Simulation summary

[r2SCAN-D4//ωB97X-D3(BJ)] gaseous Fe(CO)4(N2), name: tetracarbonyl(dinitrogen)iron (remark: not checked against measurements): VDE of the anion (dissociated into weakly bound fragments) = 3.12 eV
[PBE0-D3(BJ)//ωB97X-D3(BJ)] gaseous Fe(CO)3(PF3), name: tricarbonyl(trifluorophosphine)iron (remark: not checked against measurements): vertical electron detachment energy of the anion = 3.15 eV
[r2SCAN-D4//ωB97X-D3(BJ)] gaseous AlMe2(iPr-amd), name: (N,N'-diisopropylacetamidinato)dimethylaluminium (remark: not checked against measurements; the ion is at best metastable): vertical electron detachment energy of the anion = 0.55 eV
[CCSD(T)//ωB97X-D3(BJ)] gaseous SiF3(NHtBu), name: (tert-butylamino)trifluorosilane (remark: not checked against measurements; the ion is at best metastable): vertical electron detachment energy of the anion = 1.76 eV